[r²SCAN + T-matrix and Boltzmann transport] 4H-carborundum (space group P6₃mc), tellurium atom occupying a carbon lattice site, 4H structure, quasi-cubic C site, q = 0, isotropic average (remark: this method missed its lab check): critical defect concentration for a 10% drop in κ_L at room temperature = 1e+18 cm^-3, critical defect concentration for a 50% drop in κ_L at room temperature = 3.1e+19 cm^-3